DFT results

When thorium at the Σ3 (112)[1-10] symmetric tilt grain boundary in fcc iridium (solute on the Ir site 0.5 Å away from the interface plane, boundary area of 0.72 nm² per solute atom) is calculated with DFT-r2SCAN (remark: this method missed its lab check), the segregation energy from a substitutional site in bulk Ir (negative if bound) is -1.36 eV.